DFT results

r²SCAN+rVV10 predicts that ZrV₂S₅ (space group C2/m) has an E_f of -1.4 eV per atom.
r²SCAN+rVV10 predicts that ScAl₄Bi (space group I4/mmm) has an E_f of -0.3 eV per atom.
DFT (r2SCAN) predicts that Al₂RuO₆ (space group Pnma) has an E_f of -2.1 eV per atom.
DFT (r2SCAN) predicts that NdInVN3 (space group P4/mmm) has an E_f of -0.9 eV per atom.
DFT (r2SCAN) gives AlRuO₃ (space group P2₁/c) an E_f of -2.1 eV per atom.
DFT (r2SCAN) predicts that AgGeF₃ (space group R3m) has an E_f of -1.9 eV per atom.
r²SCAN+rVV10 predicts that Ag₃PtSbTe₄ (space group P2₁) (no spin) has an E_f of -0.2 eV per atom.
r²SCAN+rVV10 gives Sc₂V₃Sb₄ (space group Cm) an E_f of -0.6 eV per atom.
BEEF-vdW predicts that Hf2Ta4W7 (space group R-3m) has an E_f of -0.1 eV per atom.
DFT (r2SCAN) predicts that La₃Au₅Si₂ (space group P-6m2) has an E_f of -0.8 eV per atom.
DFT (r2SCAN) gives Sr₃ZrO₅ (space group Pnma) an E_f of -3.2 eV per atom.
DFT (r2SCAN) predicts that hexagonal YFeO₃ (space group P6₃cm) has an E_f of -2.8 eV per atom.
r²SCAN+rVV10 predicts that GaGeF7 (space group P42/mmc) has an E_f of -2.6 eV per atom.
DFT (r2SCAN) predicts that CuPt2ScO6 (space group P42/nnm) has an E_f of -1.3 eV per atom.
DFT (r2SCAN) gives Sc₂WO₅ (space group Pnnm) an E_f of -3.1 eV per atom.
DFT (PBEsol) predicts that LiVCo₂ (space group Fm-3m) has an E_f of 0.0 eV per atom.
r²SCAN+rVV10 predicts that V₃Tc₄Mn (space group Im-3m) has an E_f of -0.3 eV per atom.
r²SCAN+rVV10 predicts that CsScGeSe4 (space group I-4) has an E_f of -1.2 eV per atom.
r²SCAN+U gives Ca₂TiF₆ (space group Immm) an E_f of -4.0 eV per atom.
DFT (r2SCAN) predicts that Nd4Ru2O9 (space group P-4) has an E_f of -2.7 eV per atom.
DFT (r2SCAN) predicts that Sn₄WSiO₉ (space group I-4) has an E_f of -1.8 eV per atom.
hybrid DFT (HSE06) predicts that Ga₅As₃P₂ (space group C2) has an E_f of -0.5 eV per atom.
DFT (r2SCAN) predicts that Nd₂FeIrO₆ (space group P2₁/c) has an E_f of -2.5 eV per atom.
r²SCAN+rVV10 gives Bi₂SiTe₅ (space group R-3m) an E_f of -0.1 eV per atom.